DFT results

Q: What does LDA give for CsKScInCl6 (R3) (remark: doubtful)?
A: The hole mass (harmonic mean over directions) is 0.901 m_e.

Task: estimate the r2SCAN result for AgBSe2 (C2/c).
Answer: hole mass (harmonic mean over directions) 0.635 m_e and highest zone-centre vibration of the computed cell 717.9 cm⁻¹

Q: What does rMS-RPBEl give for RbBaSrO6Cl (R3m) (remark: doubtful)?
A: The hole mass (harmonic mean over directions) is 2.841 m_e.

Task: estimate the r2SCAN result for Sr6Se3TeS2 (C2/m).
Answer: hole mass (harmonic mean over directions) 0.502 m_e